Computed values

| Compound | Space group | Functional | V/N [A^3/atom] |
|---|---|---|---|
| monoclinic NbMo2VS8 | P2/m, no. 10 | PET-OMAD-S (machine-learned potential) | 16.2 |
| monoclinic Mo3VS7Se | Cm, no. 8 | rVV10 | 18.6 |